First-principles data

Compound  Space group  Theory  Result
Ti-Ta-Nb compound TiTa₅Nb₄  C2/m, No. 12  DFT-r2SCAN  ħω_p (intraband, unscreened) 5.73 eV; lowest bare plasma energy over all polarisations 5.52 eV; lowest bulk plasmon energy 21.16 eV; quasi-static Q_LSPR (−ε1/ε2) at 633 nm 0.42; fraction of incident sunlight absorbed by an opaque specimen 31 %; visible transmittance T_vis at a film thickness of 10 nm 35 %
Sc-Ta-Ru compound ScTa₃Ru₄  Pmmm, No. 47  DFT-r2SCAN  ħω_p (intraband, unscreened) 4.38 eV; lowest bare plasma energy over all polarisations 3.55 eV; lowest bulk plasmon energy 15.67 eV; fraction of incident sunlight absorbed by an opaque specimen 45 %; visible transmittance T_vis at a film thickness of 10 nm 18 %; spectral extent of optical hyperbolicity 0.00 eV
Ca2Cu9Zn3  C222  DFT-r2SCAN  ħω_p (intraband, unscreened) 5.48 eV; lowest bulk plasmon energy 12.15 eV; quasi-static Q_LSPR (−ε1/ε2) at 633 nm 1.5; fraction of incident sunlight absorbed by an opaque specimen 26 %; visible transmittance T_vis at a film thickness of 10 nm 36 %; spectral extent of optical hyperbolicity 0.00 eV
palladium gallium antimonide PdGaSb  P4₂/mmc, No. 131  DFT-r2SCAN  ħω_p (intraband, unscreened) 6.08 eV; lowest bare plasma energy over all polarisations 5.47 eV; lowest bulk plasmon energy 14.32 eV; quasi-static Q_LSPR (−ε1/ε2) at 633 nm 0.54; fraction of incident sunlight absorbed by an opaque specimen 33 %; visible transmittance T_vis at a film thickness of 10 nm 23 %
Cu6GaSn  P-6m2  DFT-r2SCAN  ħω_p (intraband, unscreened) 7.80 eV; lowest bare plasma energy over all polarisations 7.64 eV; lowest bulk plasmon energy 14.18 eV; quasi-static Q_LSPR (−ε1/ε2) at 633 nm 0.50; fraction of incident sunlight absorbed by an opaque specimen 25 %; visible transmittance T_vis at a film thickness of 10 nm 34 %
Hf-Ta-Ru compound HfTa₂Ru  Immm, No. 71  DFT-r2SCAN  ħω_p (intraband, unscreened) 5.38 eV; lowest bare plasma energy over all polarisations 3.97 eV; lowest bulk plasmon energy 21.29 eV; fraction of incident sunlight absorbed by an opaque specimen 41 %; visible transmittance T_vis at a film thickness of 10 nm 15 %; spectral extent of optical hyperbolicity 0.00 eV
Zr₃C₂O  C2/m, No. 12  DFT-r2SCAN  ħω_p (intraband, unscreened) 4.93 eV; lowest bare plasma energy over all polarisations 4.58 eV; lowest bulk plasmon energy 16.46 eV; quasi-static Q_LSPR (−ε1/ε2) at 633 nm 0.68; fraction of incident sunlight absorbed by an opaque specimen 43 %; visible transmittance T_vis at a film thickness of 10 nm 59 %
strontium iridium gallium germanide SrIr₂GaGe  P4/nmm, No. 129  DFT-r2SCAN  ħω_p (intraband, unscreened) 4.04 eV; lowest bare plasma energy over all polarisations 3.59 eV; lowest bulk plasmon energy 14.22 eV; quasi-static Q_LSPR (−ε1/ε2) at 633 nm 0.03; fraction of incident sunlight absorbed by an opaque specimen 43 %; visible transmittance T_vis at a film thickness of 10 nm 26 %
Mg-Cu-In compound Mg₆Cu₂In  Immm, No. 71  DFT-r2SCAN  ħω_p (intraband, unscreened) 4.89 eV; lowest bare plasma energy over all polarisations 4.73 eV; lowest bulk plasmon energy 11.28 eV; quasi-static Q_LSPR (−ε1/ε2) at 633 nm 1.7; fraction of incident sunlight absorbed by an opaque specimen 17 %; visible transmittance T_vis at a film thickness of 10 nm 21 %
Mo2Rh2Pt5  C2/m  DFT-r2SCAN  ħω_p (intraband, unscreened) 3.78 eV; lowest bare plasma energy over all polarisations 3.39 eV; quasi-static Q_LSPR (−ε1/ε2) at 633 nm 0.27; fraction of incident sunlight absorbed by an opaque specimen 28 %; visible transmittance T_vis at a film thickness of 10 nm 8 %; spectral extent of optical hyperbolicity 0.00 eV
La-Rh-Ag compound La₂Rh₂Ag  P4/mbm, No. 127  DFT-r2SCAN  ħω_p (intraband, unscreened) 3.27 eV; lowest bare plasma energy over all polarisations 3.17 eV; lowest bulk plasmon energy 10.97 eV; quasi-static Q_LSPR (−ε1/ε2) at 633 nm 0.02; fraction of incident sunlight absorbed by an opaque specimen 43 %; visible transmittance T_vis at a film thickness of 10 nm 21 %
Mg-Rh-Au compound Mg₃Rh₂Au  P4/mmm, No. 123  DFT-r2SCAN  ħω_p (intraband, unscreened) 5.32 eV; lowest bare plasma energy over all polarisations 5.14 eV; lowest bulk plasmon energy 14.72 eV; quasi-static Q_LSPR (−ε1/ε2) at 633 nm 0.67; fraction of incident sunlight absorbed by an opaque specimen 32 %; visible transmittance T_vis at a film thickness of 10 nm 28 %
silver nickel oxide Ag₂NiO₂  C2/m, No. 12  DFT-r2SCAN  ħω_p (intraband, unscreened) 3.43 eV; lowest bare plasma energy over all polarisations 2.22 eV; fraction of incident sunlight absorbed by an opaque specimen 56 %; visible transmittance T_vis at a film thickness of 10 nm 46 %; spectral extent of optical hyperbolicity 0.00 eV; absorptive part ε2 of the interband dielectric function averaged from 800 to 2500 nm 16
lanthanum palladium gallium antimonide La₂Pd₄GaSb₃  P-4m2, No. 115  DFT-r2SCAN  ħω_p (intraband, unscreened) 4.26 eV; lowest bare plasma energy over all polarisations 3.44 eV; lowest bulk plasmon energy 12.46 eV; fraction of incident sunlight absorbed by an opaque specimen 46 %; visible transmittance T_vis at a film thickness of 10 nm 34 %; spectral extent of optical hyperbolicity 0.00 eV
Pd5Cu4Au  P4/mmm  DFT-r2SCAN  ħω_p (intraband, unscreened) 5.73 eV; lowest bare plasma energy over all polarisations 5.30 eV; quasi-static Q_LSPR (−ε1/ε2) at 633 nm 0.44; fraction of incident sunlight absorbed by an opaque specimen 36 %; visible transmittance T_vis at a film thickness of 10 nm 26 %; spectral extent of optical hyperbolicity 0.00 eV
ordered Mg₀.₅Zn₂.₅Zr₂  P4/mmm, No. 123  DFT-r2SCAN  ħω_p (intraband, unscreened) 2.66 eV; lowest bare plasma energy over all polarisations 1.79 eV; lowest bulk plasmon energy 15.04 eV; fraction of incident sunlight absorbed by an opaque specimen 43 %; visible transmittance T_vis at a film thickness of 10 nm 20 %; spectral extent of optical hyperbolicity 0.00 eV
Y₂Au₂GeSi  P-6m2, No. 187  DFT-r2SCAN  ħω_p (intraband, unscreened) 3.15 eV; lowest bare plasma energy over all polarisations 2.88 eV; lowest bulk plasmon energy 14.23 eV; quasi-static Q_LSPR (−ε1/ε2) at 633 nm 0.16; fraction of incident sunlight absorbed by an opaque specimen 47 %; visible transmittance T_vis at a film thickness of 10 nm 32 %
CaYPtAu  Amm2  DFT-r2SCAN  ħω_p (intraband, unscreened) 4.27 eV; lowest bare plasma energy over all polarisations 3.77 eV; lowest bulk plasmon energy 9.30 eV; quasi-static Q_LSPR (−ε1/ε2) at 633 nm 0.11; fraction of incident sunlight absorbed by an opaque specimen 43 %; visible transmittance T_vis at a film thickness of 10 nm 37 %
molybdenum platinum silicide MoPtSi  Pnma, No. 62  DFT-r2SCAN  ħω_p (intraband, unscreened) 2.80 eV; lowest bare plasma energy over all polarisations 2.51 eV; lowest bulk plasmon energy 22.74 eV; fraction of incident sunlight absorbed by an opaque specimen 46 %; visible transmittance T_vis at a film thickness of 10 nm 19 %; spectral extent of optical hyperbolicity 0.00 eV
Pd3Zn3Si  R-3m  DFT-r2SCAN  ħω_p (intraband, unscreened) 5.79 eV; lowest bare plasma energy over all polarisations 5.66 eV; lowest bulk plasmon energy 13.22 eV; quasi-static Q_LSPR (−ε1/ε2) at 633 nm 1.3; fraction of incident sunlight absorbed by an opaque specimen 28 %; visible transmittance T_vis at a film thickness of 10 nm 43 %
Cr-Ru-Ir compound CrRu₂Ir  P4/mmm, No. 123  DFT-r2SCAN  ħω_p (intraband, unscreened) 7.19 eV; quasi-static Q_LSPR (−ε1/ε2) at 633 nm 0.08; fraction of incident sunlight absorbed by an opaque specimen 29 %; visible transmittance T_vis at a film thickness of 10 nm 10 %; spectral extent of optical hyperbolicity 0.00 eV; absorptive part ε2 of the interband dielectric function averaged from 800 to 2500 nm 55
Ca-Pd-Cu-Zn compound CaPdCuZn  R3m, No. 160  DFT-r2SCAN  ħω_p (intraband, unscreened) 6.40 eV; lowest bare plasma energy over all polarisations 4.69 eV; lowest bulk plasmon energy 7.07 eV; quasi-static Q_LSPR (−ε1/ε2) at 633 nm 1.5; fraction of incident sunlight absorbed by an opaque specimen 28 %; visible transmittance T_vis at a film thickness of 10 nm 52 %
Nb-V-Ni compound NbVNi₂  P4/mmm, No. 123  DFT-r2SCAN  ħω_p (intraband, unscreened) 5.89 eV; lowest bulk plasmon energy 15.72 eV; quasi-static Q_LSPR (−ε1/ε2) at 633 nm 0.38; fraction of incident sunlight absorbed by an opaque specimen 34 %; visible transmittance T_vis at a film thickness of 10 nm 22 %; spectral extent of optical hyperbolicity 0.00 eV
YScRhIr  F-43m  DFT-r2SCAN  ħω_p (intraband, unscreened) 3.96 eV; lowest bulk plasmon energy 12.39 eV; quasi-static Q_LSPR (−ε1/ε2) at 633 nm 0.80; fraction of incident sunlight absorbed by an opaque specimen 38 %; visible transmittance T_vis at a film thickness of 10 nm 46 %; absorptive part ε2 of the interband dielectric function averaged from 800 to 2500 nm 52